Q: What does rev-vdW-DF2 give for subsurface interstitial F in stepped Mo(321) (the most weakly bound atom of an adsorbed layer of 5.4 F atoms/nm² (3 per cell), with the others left on the surface, most stable site 2.15 to 4.3 Å deep)?
A: The largest displacement of a host atom (in the cell, from all its F atoms together) is 0.36 Å and the strain energy of the host lattice (in the cell, from all its F atoms together) is 2.29 eV.

Task: estimate the rev-vdW-DF2 result for an interstitial hydrogen impurity just beneath the (0001) face of ruthenium (1.7 H atoms/nm², most stable site up to 2.15 Å deep).
Answer: largest displacement of a host atom 0.09 Å and strain energy of the host lattice 0.17 eV

Task: estimate the rev-vdW-DF2 result for atomic N on the Rh(111) surface (1.8 N atoms/nm², most stable site).
Answer: largest displacement of a host atom 0.10 Å and strain energy of the host lattice 0.19 eV

Task: estimate the rev-vdW-DF2 result for the atomic F adsorbate on the Al(111) slab (2.0 F atoms/nm², most stable site) (remark: has an imaginary mode, so a lower structure may lie near).
Answer: largest displacement of a host atom 0.67 Å and strain energy of the host lattice 0.27 eV